## α-cristobalite SiO2(101) slab with single (Q3) silanols at a coverage of 4.9 nm⁻², surface O atom (bonded to H and Si, and to Hf of the adsorbate; 0.1 Å above the adsorbate-free surface's top heavy atom) beside the adsorbed product of the step O-Hf(NEtMe)2(OH)* + H2O → O-Hf(NEtMe)(OH)2* + HNEtMe (earlier: Hf(NEtMe)4 binds at O-H and loses NEtMe as HNEtMe, then H2O replaces the grafted group's NEtMe with OH, releasing HNEtMe), adsorbed at a surface density of 0.61 × 10¹⁴ per cm²
r2SCAN+rVV10 results
remark: the product may have lower forms
r(O-H): 0.97 angstrom
r(O-Si): 1.66 angstrom
O–Hf bond length to the adsorbate: 2.41 angstrom

## one Co atom on defect-free freestanding single-layer 1T-HfSe2
r2SCAN+rVV10 results
remark: this method missed its lab check
Eb at the lowest-energy site, relative to the free atom (positive = bound): 3.58 eV
saddle-point energy for permeation relative to the free atom: -1.69 eV
E_f at the lowest-energy site (μ_Co = bulk Co): 1.32 eV
relative energy of the pass-through transition state (zero: Co atom in its bulk): 3.20 eV

## the gas-phase ion-pair formation e⁻ + SiH2F2 → SiHF2⁺ + H⁻ + e⁻
PBE0-D3(BJ)//ωB97X-D3(BJ) results
remark: not checked against measurements
thermodynamic energy threshold E_thr at 0 K: 11.79 eV

## COOH* → CO* + OH* on Si-terminated NiSi2(111)
rev-vdW-DF2 results
C-O separation at the saddle point for the dissociating bond: 1.60 angstrom
imaginary frequency of the transition state (magnitude, rigid slab): 276 cm^-1
net Bader charge of the adsorbate at the transition state: -0.84 e
E_ZPE(TS) − E_ZPE(IS): -0.07 eV

## Si(100)(2×1)-Cl, one Cl atop each dimer atom, etch step (*Si)2(*SiCl)Si• + BCl3(g) → (*Si)2(*SiCl)SiCl + BCl2(g) (the dangling bond taking Cl from BCl3), cell area 1.18 nm²
r2SCAN+rVV10 results
Si-Cl separation at the saddle point (bond formed in the reaction): 2.15 angstrom
interatomic Cl-B distance in the activated complex (bond cleaved by the reaction): 2.34 angstrom
ω_imag at the TS, lower bound on its absolute value: 208 cm^-1

## gas-phase reaction InF3(NCMe) → InF3 + MeCN, NCMe: acetonitrile
a collision-limit estimate on r2SCAN-D4//PBE0-D3(BJ) results
remark: not checked against measurements
common logarithm of an upper bound on the high-pressure-limit rate constant in s⁻¹ at 200 °C: 4.8
common logarithm of an upper bound on the high-pressure-limit rate constant in s⁻¹ at 300 °C: 6.9
common logarithm of an upper bound on the high-pressure-limit rate constant in s⁻¹ at 400 °C: 8.4

## EtOH adsorbed on a free monolayer of h-BN, adsorbed without dissociation, 0.74/nm²
r2SCAN+rVV10 results
net QTAIM charge of the adsorbate: -0.02 e
adsorbate-induced shift of the vacuum level: 0.22 eV

## N(CH3)3 on W(110)
optB88-vdW//rev-vdW-DF2 results
remark: the same calculation in rev-vdW-DF2 missed its lab check
Ead (negative = bound): -1.28 eV
ΔE_form with CH4, NH3 and H2 gases as the energy reference: 1.33 eV

## cubic MgO [Fm-3m, cubic], substitutional C on the O site, neutral defect with 2 unpaired electrons
DFT-PBEsol results
on-site IFC of C (softest axis): 12.7 eV/Å²
intermediate principal on-site spring constant k_mid of carbon: 12.7 eV/Å²
largest eigenvalue of the on-site force-constant matrix of C: 15.1 eV/Å²

## ZnInGaO4 [R3m], Ta on In's site, ordered model, charge +2
DFT (r2SCAN) results
Ta displacement from the ideal lattice site: 0.08 angstrom

## β-Si3N4(0001) with 6.0 OH and 6.0 NH per nm², HfCl4 adsorbed on a full inhibitor layer of bis(dimethylamino)dimethylsilane (bound by SiMe2(NMe2)2 + H* → SiC4H12N* + C2H7N; 2.0 per nm²), 1.50 nm² cell, gas at 10 Pa
transition-state theory on HSE06-D3(BJ)//r2SCAN+rVV10 results
remark: not checked against measurements; the slab has a lower form; with estimated vibrations
log10 of the equilibrium fractional coverage of the molecular (non-dissociated) precursor state at 250 °C, ignoring its reactions: -5.7

## dissociation of gaseous Pt(CO)2(PH3) into Pt(CO)(PH3) and CO
CCSD(T)//ωB97X-D3(BJ) results
remark: not checked against measurements
BDE at 0 K: 0.84 eV

## orthorhombic Na3B20 [Cmmm, orthorhombic], r²SCAN geometry, c < a < b setting
LAK + Boltzmann transport with a constant relaxation time results
remark: the same calculation in r2SCAN missed its lab check on Hall coefficients for a constant mean free path; a component's sign depends on the scattering that is assumed; so anisotropic that a polycrystal's value can lie far from the mean
ordinary low-field Hall coefficient RH for B ∥ a at 295 K (negative for electrons): 23.0 ×10⁻¹⁰ m³/C
ordinary Hall coefficient R0 at 295 K in a weak field parallel to b (negative for electron-like carriers): 5.17 ×10⁻¹⁰ m³/C
low-field ordinary RH (295 K, H ∥ c): 12.1 ×10⁻¹⁰ m³/C
295 K ordinary Hall coeff. (low field, avg. over directions, − for electrons, + for holes): 13.4 ×10⁻¹⁰ m³/C

## atomic Cl adsorbed on Al/Ni-terminated NiAl(110) precovered with 7.5 AlCl per nm², A = 0.94 nm²
RPBE//rev-vdW-DF2 results
remark: the same calculation in rev-vdW-DF2 missed its lab check on clean surfaces; the layer rearranges into a higher form than its reference, and a lower one may exist; an adsorbed state may be short-lived
Ead (negative = bound): -1.40 eV
change in adsorption energy relative to the clean surface (positive = weaker binding): 1.37 eV

## tetragonal (P42/nmc) ZrO2 with La on 12.5% of the cation sites, Ce on 6.25% of the cation sites and compensating vacancies on 3.12% of the O sites, stress-free, one quasi-random Zr26La4Ce2O62 cell
hybrid DFT (HSE06) results
remark: not checked against measurements; the tetragonal cell is distorted, and is tetragonal only on average
direction-averaged optical permittivity: 4.66

## non-crystalline In–Ga–Zn oxide with [In]:[Ga]:[Zn] = 2:1:1, metal atom (of those within 4 Å) whose 1s level changes most at an O vacancy (charge +2)
r2SCAN ΔSCF results
remark: not checked against measurements; a learned potential made the glass; without the cell's charged background, about 0.2 eV higher per unit of positive charge; some sites aren't minima in HSE06; most sites include a lasting rearrangement of the glass
avg. ΔBE(Zn 2p) (9 Zn sites, vs. mean Zn BE of the defect-free film): 0.31 eV
minimum Zn 2p core-level binding-energy shift over 9 Zn sites (relative to the Zn mean in the defect-free film): 0.12 eV
Zn 2p chemical shift with respect to the average Zn 2p binding energy in the defect-free film, highest of 9 sites where that atom is zinc: 0.56 eV

## Ta(NH)I4*-to-Ta(HI)NI3* step on an ε-TaN(10-11) slab terminated by N atoms
optB88-vdW//rev-vdW-DF2 results
remark: the same calculation in rev-vdW-DF2 missed its lab check; probably too high; only an estimate, as no saddle converged; the top lies below the separated reactants or products
transition-state energy relative to the adsorbed reactant: 1.58 eV

## C2H6 adsorbed on Si-terminated ZrSi2(021) (axes c < a < b)
RPBE//rev-vdW-DF2 results
remark: the same calculation in rev-vdW-DF2 missed its lab check
Ead (negative = bound): 0.12 eV
formation energy relative to CH4(g) and H2(g): 0.94 eV

## gas-phase reaction Al(EtCp)I2 → Al(cyclo[C(CH2)CHCHCHCH])I2 + CH3
a collision-limit estimate on PBE0-D3(BJ) with Lindemann falloff results
remark: not checked against measurements
upper bound on the rate constant as log10(k/s⁻¹), 300 °C, 100 Pa N2: -10.5

## wet-etch step in which aqueous OH⁻ cleaves the Ge-H bond of the Ge cluster model GeH(GeH3)2-H, no further explicit waters, etchant at 1 mol/L, direct path with no adduct
DLPNO-CCSD(T)/CBS//B3LYP-D4 plus ωB97M-V/SMD solvation results
remark: this method missed its lab check; the change with temperature is unreliable; rough, as its top isn't a saddle; with so few waters the separated reactants lie too high, so the etchant seems too reactive; ωB97M-V's barriers for Ge and SiGe are far above those from measured etch rates
log10 k (Eyring, per bond, k in s⁻¹, 80 °C, 1 M etchant): -1.1

## GaMe3 adsorbed on bare monoclinic HfO2(001), adsorbed without dissociation, 0.95/nm²
ωB97M-V//r2SCAN+rVV10 results
remark: not checked against measurements; the surface is metastable, as it has a lower form
energy of adsorption, negative when adsorption is favorable: -1.64 eV

## Mo(OH)* dissociation to MoO* + H* over the hexagonal MoSi2(10-11) surface with Si termination
harmonic transition-state theory on RPBE//rev-vdW-DF2 results
lg(k_fwd/s⁻¹) at 200 °C: 2.9
lg(k_fwd/s⁻¹) at 300 °C: 4.5
lg(k_fwd/s⁻¹) at 400 °C: 5.7
log10(k_rev/s⁻¹) at 300 °C, per site at unit coverages: 5.3

## Hf–O bond cleavage by HF in the hafnium silicate cluster model HfF3-OSi(OH)3 in aqueous solution, pathway with the entering group first bound to the metal, at 1 M etchant with 3 more explicit waters
LC-ωPBE-D3(BJ)/SMD//B3LYP-D4 results
remark: this method missed its lab check; the change with temperature is unreliable; the metal has fewer neighbors than in many solids, so may react far more easily than its film; the metal may hold too few waters; ωB97M-V's barriers on metals are below measured ones; forms with a further bridge, which can be much lower, were left out
log10 k (Eyring, per bond, k in s⁻¹, 80 °C, 1 M etchant): 6.9

## the transition state of the gas-phase oxidative addition CoCp(CO) + CH3OH → CoH(CH3O)Cp(CO), singlet path
ωB97X-D3(BJ) results
unsigned imaginary frequency νi: 1112 cm^-1
sum of Hirshfeld charges on the atoms of the first reactant: 0.14 e

## wurtzite AlN with 50% Sc on the cation sublattice, the Sc atoms filling neighboring basal planes in turn, fully relaxed Al24Sc24N48 supercell
hybrid DFT (HSE06) results
a-axis lattice parameter: 3.305 angstrom
lattice parameter c: 5.197 angstrom

## B-Ta2O5 [C2/c], interstitial H
hybrid DFT (HSE06) results
remark: a lower state may be missing; a charge may not be stable; not checked against measurements
PL FWHM (300 K, hole capture, initial charge 0): 0.63 eV

## gas-phase reaction AsH2(NEtMe) → AsH2 + NEtMe
a collision-limit estimate on ωB97M(2)//PBE0-D3(BJ) results
remark: not checked against measurements
common logarithm of an upper bound on the high-pressure-limit rate constant in s⁻¹ at 200 °C: -6.3
common logarithm of an upper bound on the high-pressure-limit rate constant in s⁻¹ at 300 °C: -2.0
common logarithm of an upper bound on the high-pressure-limit rate constant in s⁻¹ at 400 °C: 1.1

## cubic GaAs, arsenic–gallium divacancy, charge +1, spin 1/2, about Cs symmetry, nucleus: As with 3 Ga at 2.45 Å, with the most spin
r2SCAN on HSE06 geometries results
remark: sensitive to the k-mesh
local spin population from Voronoi analysis: 0.400 electrons

## gas-phase reaction GaH2Et → GaHEt + H
a collision-limit estimate on ωB97M-V//PBE0-D3(BJ) results
remark: not checked against measurements
common logarithm of an upper bound on the high-pressure-limit rate constant in s⁻¹ at 200 °C: -20.4
common logarithm of an upper bound on the high-pressure-limit rate constant in s⁻¹ at 300 °C: -13.9
common logarithm of an upper bound on the high-pressure-limit rate constant in s⁻¹ at 400 °C: -9.3

## Ru(0001) with 1 ML of H in fcc sites, surface Ru atom (bonded to 2 H and 9 Ru; level with the adsorbate-free surface's top heavy atom; one of 3 alike) beside reacted SiMe3(NEt2) (turned into C7H20NSi (with H from the slab, with no bond to the surface)), adsorbed at a surface density of 0.99 × 10¹⁴ per cm²
r2SCAN ΔSCF on r2SCAN+rVV10 geometries results
remark: its lab check passed, but had no case like this; other products may be lower
binding energy Eb of the ruthenium 3d5/2 level with respect to the Fermi energy after calibration to one experimental line: 279.72 eV
Ru 3d5/2 core-level shift with respect to the substrate line: -0.28 eV
initial-state term of ΔEB(Ru 3d5/2) relative to the substrate line: -0.22 eV
ΔBE_final(Ru 3d5/2) vs. substrate peak: -0.06 eV

## NHNH adsorbed on Ir(111) precovered with 13.6 F per nm², 1.03 nm² cell
RPBE//rev-vdW-DF2 results
remark: the same calculation in rev-vdW-DF2 missed its lab check on clean surfaces
Ead (negative = bound): -2.23 eV
change in adsorption energy relative to the clean surface (positive = weaker binding): -0.94 eV

## gas-phase dissociative electron attachment e⁻ + SiEt3Cl → SiEt3⁻ + Cl
B2GP-PLYP-D3(BJ)//ωB97X-D3(BJ) results
remark: not checked against measurements
thermodynamic energy threshold E_thr at 0 K: 4.12 eV